DFT results

MnLi2SiTe4 (I-42m), with the lattice vectors of MgLi2SiTe4 / r²SCANh / magnetic moment 0.62 μB per atom
TaSe5 (Cmcm), -0.5% isotropic strain within the (100) plane / optB88-vdW / density of states within about 0.4 eV of the Fermi level 0.362 states/eV per atom
YScNb3C4 (Cm), +1.2% isotropic strain within the (001) plane / HISS / calculated band gap 0.00 eV
AcFeO6Cl (P312) / r2SCAN meta-GGA / formation energy -1.18 eV per atom
Ni2Al3 (I4/mmm) / N12 / volume 12.2 Å³ per atom
TaMo (Fd-3m) / rev-vdW-DF2 / bulk modulus 232 GPa
Hf2Sn3Te10 (P-3m1), +1% isotropic strain within the (0001) plane / r²SCAN+D3(BJ) / volume 32.3 Å³ per atom
CrMo2Mn6Si3 (C2/m) / HSE06 hybrid DFT / calculated band gap 0.00 eV
LaMnSbO6 (P312), +1% isotropic strain within the (0001) plane / PBEsol+DMFT / largest lasting moment of a d shell in the paramagnet 2.979 μB / largest instantaneous moment of a d shell 3.178 μB
Ti3HfSSe7 (Cm) / r²SCAN+rVV10 / formation energy -1.40 eV per atom
HgCu4S5 (I-4) / revTPSS (remark: doubtful: it includes the strain energy of another functional's geometry) / formation energy -0.03 eV per atom
Ta2Ni2AlIn (P-4m2) / HSE06 hybrid DFT / calculated band gap 0.24 eV
FeNiF6 (R-3) / TPSS / density of states within about 0.2 eV of the Fermi level 0.199 states/eV per atom / spin polarisation near the Fermi level 99.71 % / largest spin moment on one atom 3.780 μB
VRh (P4/mmm), +2% uniaxial strain along [100], other dimensions held / r2SCAN meta-GGA / mean distance to the nearest neighbour 2.656 Å / shortest distance from V to its first shell of neighbours 2.656 Å / longest distance from V to its first shell of neighbours 2.774 Å
Co2NiIn3 (I4/mmm), I4/mmm order with 67% unlike pairs / DFT (PBEsol) / formation energy 0.02 eV per atom
Ba2FeCuO4 (C2/m), at 4.5 GPa / DFT (PBEsol) / volume 15.9 Å³ per atom
C7H6Cl4N2O2 (Cc), at 4 GPa / rVV10 (remark: doubtful) / electron effective mass 2.25 electron masses
SnGeSeTe (Pm), -3% biaxial strain in the (001) plane / r²SCAN+rVV10 / energy relative to the unstrained cell 13.10 meV/atom / mean in-plane stress, positive in tension -2.336 GPa
Cu2ZnSiS4 (copper zinc silicon sulfide) (Pc), uniaxially strained by -0.5% along [100] / HSE06 hybrid DFT / longest distance from Cu to its first shell of neighbours 2.377 Å
Mg3BN3 (P4/mmm) / r2SCAN meta-GGA / onset of strong absorption (10 per μm) 3.821 eV / reflectance at 589 nm 13.75 % / refractive index at 589 nm 2.168 / extinction coefficient at 589 nm 0.137 / refractive index at 193 nm 2.312 / extinction coefficient at 193 nm 0.756
Ti3N (P6322) / r2SCAN meta-GGA / lattice constant a 5.143 Å / lattice constant c 4.832 Å / density 4.730 g/cm³ / mean distance to the nearest neighbour 2.071 Å
MgLi4P2 (Cmmm) / RPA@r²SCAN / formation energy -0.37 eV per atom
MnRuNi2Al4 (P4/mmm) / HSE06 hybrid DFT / magnetic moment 0.37 μB per atom
TaHgCu (P4/nmm) / AM05 / density of states within about 0.2 eV of the Fermi level 0.584 states/eV per atom
Hf2Zr2Al3 (P6/mmm) / N12 / density of states within about 0.2 eV of the Fermi level 0.504 states/eV per atom
TaTi2SiC4 (P3m1), (10-10) biaxial strain, ε∥ = -4.5%, ε⊥ = 0 / HISS / calculated band gap 0.00 eV
MnNi6Cd (P4/mmm) / DFT (PBEsol) / volume 11.6 Å³ per atom
TaRu3 (Pm-3m), on the lattice of VRu3 / HISS / elastic constant C44 281.7 GPa / Poisson's ratio (Hill average) 0.336 / longitudinal speed of sound in a polycrystal 6.735 km/s / transverse speed of sound in a polycrystal 3.344 km/s / elastic Debye temperature 474.9 K
InSe (indium monoselenide) (I4/mmm), +0.5% isotropic strain within the (001) plane / r2SCAN meta-GGA / lattice constant a 4.194 Å / lattice constant c 11.48 Å / density 6.372 g/cm³ / mean distance to the nearest neighbour 2.642 Å / shortest distance from Se to its first shell of neighbours 2.642 Å / longest distance from Se to its first shell of neighbours 3.370 Å; vs experiment: unstrained InSe (phase not stated): density 5.55 g/cm³
NiPtAgCuTi4 (Pmm2) / EAM (force field) (remark: doubtful: it relaxed to a cell whose proportions differ from the given one's by over 8%) / bulk modulus 124 GPa
In2GaAlO6 (Cm), +1% biaxial strain in the (010) plane, other dimensions held / r2SCAN meta-GGA (remark: doubtful) / hole mass (harmonic mean over directions) 3.512 m_e
NiAg2Cu4 (R3m) / PET-OMat-S (machine-learned potential) / bulk modulus 127 GPa